Simulation summary

[r²SCAN+SOC] Ni2Cu (P-3m1): net spin moment = 0.41 μB/atom